First-principles data

Q: What does DFT (PBE) give for Ca2ZrSnO6 in P4/mmm, #123?
A: The frequency of the lowest Γ-point optical mode (negative values denote imaginary frequencies) is -138.5 cm^-1.

Task: estimate the DFT (PBEsol) result for TaSn in P63/mmc, #194.
Answer: frequency of the lowest Γ-point optical mode (negative values denote imaginary frequencies) -54.99 cm^-1

Task: estimate the DFT (PBEsol) result for ordered In0.25Ga0.25Al0.5Sb0.25As0.75 in Amm2, #38.
Answer: frequency of the lowest Γ-point optical mode (negative values denote imaginary frequencies) -71.72 cm^-1

Task: estimate the DFT (r2SCAN) result for lithium zinc thiophosphate in I-4, #82 (at 1 GPa).
Answer: frequency of the lowest Γ-point optical mode (negative values denote imaginary frequencies) 87.65 cm^-1, one-third of the trace of the high-frequency dielectric tensor 4.613, n_avg (long-wavelength limit, mean over directions) 2.148 and linear birefringence (e-ray index minus o-ray index) 0.011

Task: estimate the PET-OMat-S (machine-learned potential) result for Sn3Ge2C in P3m1, #156.
Answer: frequency of the lowest Γ-point optical mode (negative values denote imaginary frequencies) 27.61 cm^-1

Task: estimate the DFT (PBEsol) result for cubic CsPbBr3 in Pm-3m (+2% uniaxial strain along [110], other dimensions held).
Answer: frequency of the lowest Γ-point optical mode (negative values denote imaginary frequencies) -25.78 cm^-1

Q: What does DFT (r2SCAN) give for hexagonal cadmium(II) telluride in P63mc, #186 (+1.5% uniaxial strain along [1-100])?
A: The frequency of the lowest Γ-point optical mode (negative values denote imaginary frequencies) is 28.52 cm^-1.

Task: estimate the MACE-MPA-0 (machine-learned potential) result for KAsSiO in R3m, #160 (remark: doubtful: it relaxed to a cell whose proportions differ from the given one's by over 8%).
Answer: frequency of the lowest Γ-point optical mode (negative values denote imaginary frequencies) -57.93 cm^-1

Task: estimate the DFT (PBEsol) result for BaTiO2S in Pmm2, #25.
Answer: frequency of the lowest Γ-point optical mode (negative values denote imaginary frequencies) -68.00 cm^-1, one-third of the trace of the high-frequency dielectric tensor 6.673 and n_avg (long-wavelength limit, mean over directions) 2.583

Q: What does DFT (PBE) give for wurtzite beryllia in P63mc, #186 (+2.4% biaxial strain in the (0001) plane)?
A: The frequency of the lowest Γ-point optical mode (negative values denote imaginary frequencies) is 332.2 cm^-1 and the one-third of the trace of the high-frequency dielectric tensor is 3.106.
In experiments on unstrained BeO (wurtzite, P63mc), the electronic permittivity is 3.

Task: estimate the PET-MAD-S 1.6 (machine-learned potential) result for Sc4YN5 in C2/m, #12.
Answer: frequency of the lowest Γ-point optical mode (negative values denote imaginary frequencies) 175.6 cm^-1

Q: What does DFT (PBE) give for RbF in P63/mmc?
A: The frequency of the lowest Γ-point optical mode (negative values denote imaginary frequencies) is 60.95 cm^-1.

Task: estimate the rigid-ion Morse (force field) result for SrMgTi2O6 in Fm-3m, #225.
Answer: frequency of the lowest Γ-point optical mode (negative values denote imaginary frequencies) -172.4 cm^-1

Task: estimate the GFN1-xTB (tight binding) result for β-tin Ge in I41/amd.
Answer: frequency of the lowest Γ-point optical mode (negative values denote imaginary frequencies) 69.71 cm^-1

Task: estimate the DFT (PBEsol) result for lithium metaborate in P21/c, #14 (at 2 GPa).
Answer: frequency of the lowest Γ-point optical mode (negative values denote imaginary frequencies) 124.3 cm^-1, one-third of the trace of the high-frequency dielectric tensor 2.751 and n_avg (long-wavelength limit, mean over directions) 1.659

Task: estimate the SevenNet-0 (machine-learned potential) result for Ba3RuTi2O9 in P4/mmm, #123.
Answer: frequency of the lowest Γ-point optical mode (negative values denote imaginary frequencies) -209.5 cm^-1